First-principles data

Zr3AlN in Cmcm, structure optimized with r2SCAN, axes chosen so that b > c > a by HSE06 + Boltzmann transport with a constant mean free path (remark: not checked against measurements) -> transverse orbital magnetoresistance Δρ/ρ (averaged over three axes, with field times mean free path at 100 T nm) 1.7 %, transverse orbital magnetoresistance Δρ/ρ (averaged over three axes, with field times mean free path at 1000 T nm) 54 %, longitudinal orbital magnetoresistance Δρ/ρ (averaged over three axes, with field times mean free path at 100 T nm) 0.66 %, longitudinal orbital magnetoresistance Δρ/ρ (averaged over three axes, with field times mean free path at 1000 T nm) 16 %
Cu2HfIn in Fm-3m, at the r2SCAN equilibrium geometry by r²SCAN with spin–orbit coupling + Boltzmann transport with a constant mean free path (remark: not checked against measurements) -> transverse orbital magnetoresistance Δρ/ρ (averaged over three axes, with field times mean free path at 100 T nm) 0.22 %, transverse orbital magnetoresistance Δρ/ρ (averaged over three axes, with field times mean free path at 1000 T nm) 11 %, longitudinal orbital magnetoresistance Δρ/ρ (averaged over three axes, with field times mean free path at 100 T nm) 0.28 %, longitudinal orbital magnetoresistance Δρ/ρ (averaged over three axes, with field times mean free path at 1000 T nm) 13 %